Calculated properties

Task: estimate the transition-state theory with Eckart tunneling on PW6B95-D3(BJ)//ωB97X-D3(BJ) result for the gas-phase silylation SiF4 + SiH2Cl2 → SiHCl2SiF3 + HF (remark: not checked against measurements).
Answer: base-10 logarithm of the limiting high-pressure rate constant k∞ in cm³ molecule⁻¹ s⁻¹ at 100 °C -55.0, base-10 logarithm of the limiting high-pressure rate constant k∞ in cm³ molecule⁻¹ s⁻¹ at 200 °C -46.3, base-10 logarithm of the limiting high-pressure rate constant k∞ in cm³ molecule⁻¹ s⁻¹ at 300 °C -40.6 and base-10 logarithm of the limiting high-pressure rate constant k∞ in cm³ molecule⁻¹ s⁻¹ at 400 °C -36.5

Q: What does rev-vdW-DF2 give for the band of the Si-H stretch of SiH bonded to three Si (4 modes per cell) at the reacting site after the step SiCl4(g) → SiCl3* + Cl* (at two bonded surface atoms (bare Si and bare Si)) on otherwise H-passivated (110) surface of Si (1.3 nm² cell) (remark: not checked against measurements; the product may have lower forms)?
A: The infrared intensity per cell for polarization perpendicular to the surface is 13 km/mol.

Task: estimate the r2SCAN result for cleavage fracture on (211) planes in SrF2 (strontium difluoride) [Fm-3m] (fluorite-type structure, cut between atomic planes 1.18 Å apart, with Sr and F outermost on both sides).
Answer: areal density of broken bonds 39.0 per nm² and P-wave modulus perpendicular to the plane 121 GPa

Task: estimate the G0W0@ωB97X-D3(BJ)//ωB97X-D3(BJ) result for gaseous ZrMe(OMe) (name: methoxo(methyl)zirconium) (remark: not checked against measurements; a ground state's spin is unsure).
Answer: IE of occupied level 7, numbered from the top with degenerate levels merged 15.5 eV, IE of occupied level 8, numbered from the top with degenerate levels merged 15.5 eV, IE of occupied level 9, numbered from the top with degenerate levels merged 21.1 eV, IE of occupied level 10, numbered from the top with degenerate levels merged 22.0 eV, IE of occupied level 11, numbered from the top with degenerate levels merged 29.9 eV and IE of occupied level 12, numbered from the top with degenerate levels merged 35.4 eV

Task: estimate the HSE06 result for a substitutional Mg dopant complexed with a substitutional N dopant in cubic diamond (carbon) (charge 0, spin 1/2, about Cs symmetry, nucleus: Mg with 1 N at 1.80 Å and 11 C at 1.84 to 2.57 Å, part of the defect, 1.87 Å from the atom with the most spin).
Answer: ²⁵Mg NQCC 23.0 MHz, ηQ 0.82, Voronoi spin population of the atom 0.063 electrons, spin-up minus spin-down s occupation in the atom's PAW sphere -0.004 electrons, p-projected spin magnetization within the atom's PAW sphere 0.039 electrons and atomic d spin population ρd (PAW sphere) 0.019 electrons

Q: What does r2SCAN give for a Ga atom (bonded to 4 O; 2.34 Å from the defect) at an O vacancy holding two H (charge +2; as one H on metal and a hydroxyl; the missing O was bonded to 3 In and 1 Ga; nearest metals In at 2.0 Å, In at 2.2 Å, Ga at 2.4 Å, In at 2.8 Å and In at 3.8 Å) in amorphous In-Ga-O with In:Ga = 1:1 (remark: such values missed their lab check; a learned potential made the glass)?
A: The ⁷¹Ga quadrupole coupling C_Q (eQV_zz/h) is -20.6 MHz and the asymmetry parameter η of the electric field gradient tensor is 0.35.

Q: What does r²SCAN+rVV10 give for a single Co adatom on the Al(111) surface whose outermost layer is one-quarter Sn (remark: not checked against measurements; the adatom is metastable, as it's lower once it enters or rearranges the surface; it may sink or react before it hops; a lower route may have been missed; functionals disagree on its spin; the added element's arrangement is assumed)?
A: The ΔE_hop, easy direction is 0.804 eV and the Ea for exchange with a surface atom is 0.616 eV.

Q: What does ωB97M-V//r²SCAN+rVV10 give for the reaction Zn* + F* + SiBr4(g) → ZnBr* + SiFBr3(g) at the added Zn atom (originally bonded to 5 F) on ZnF2(110) with one added ZnF2 unit (1.65 nm² cell) (remark: not checked against measurements)?
A: The ΔE_uptake of the ligand is -1.12 eV.

Q: What does r2SCAN give for As segregated to the coincidence interface between Mo(001) and TiN(001) (most stable site, one solute atom per 0.79 nm², matched at 8:9 surface cells, rotated by 45°, TiN strained by -0.7% and -0.7%) (remark: an idealized interface, with no sites tried inside the TiN)?
A: The closest As-Ti separation at the solute atom is 2.63 Å, the closest As-Mo separation at the solute atom is 2.65 Å, the closest As-N separation at the solute atom is 3.48 Å, the Q_Bader(As solute) is -1.13 e and the arsenic solute atomic volume from Voronoi analysis is 15.2 Å^3.

Task: estimate the r²SCAN on r²SCAN+rVV10 geometries result for 2H-MoTe2 (P63/mmc) with N on 1% of the Te sites (2.6×10²⁰ cm⁻³) (bulk layered crystal, periodic array of neutral dopants, at the undoped r2SCAN+rVV10 lattice, no spin-orbit coupling) (remark: not checked against measurements; its carriers are neither clearly free nor bound; the valence band edge is ill-defined).
Answer: calculated center of gravity of the minority-spin in-gap impurity band relative to the valence-band maximum 0.28 eV, calculated minimum energy E_min of the impurity-derived minority-spin gap states (vs. VBM) 0.27 eV, calculated energy from the top of the valence band to the top of the minority-spin impurity band within the bandgap 0.30 eV, occupied fraction of the minority-spin impurity band in the gap 5 %, projection of the spin-down (minority) in-gap impurity band onto the N atom 8 % and weight of the minority-spin in-gap impurity band on the neighbors of N 12 %

Task: estimate the PBEsol result for the band of the O-H stretch of hydrogen-bonded OH bonded to two Hf (the lower in wavenumber of 2 such; one mode per cell) at the reacting site after the step O-H* + MoO2Cl2 → O-MoO2Cl* + HCl on hydroxylated monoclinic HfO2(001), with 7.6 bridging OH per nm² (1.1 nm² cell) (remark: such values missed their lab check in r2SCAN+rVV10; the product may have lower forms).
Answer: harmonic frequency ω 2601 cm-1

Q: What does r2SCAN give for an In atom (bonded to 6 O; 3.06 Å from the defect) at interstitial H (charge -1; as H on metal; nearest metals In at 1.9 Å, In at 2.0 Å, In at 2.9 Å, In at 3.1 Å and In at 3.3 Å) in amorphous In-Zn oxide (In:Zn = 5:1) (remark: not checked against measurements; a learned potential made the glass; usually not the lowest form at this charge; includes a lasting rearrangement of the glass; without the cell's charged background, about 0.2 eV higher per unit of positive charge; with the core hole its sign may differ)?
A: The initial-state contribution to the In 1s binding energy shift from the average over In atoms in the defect-free film is -0.07 eV and the In 1s binding energy shift in the initial-state approximation, relative to the same atom without the defect is 0.03 eV.